tetragonal Ta₂MoO₆ (001) (P4₂/mnm), 17.0 Å film
functional: HSE12s+SOC
remark: doubtful: the cell isn't fully relaxed
surface energy σ: 2.54 J/m^2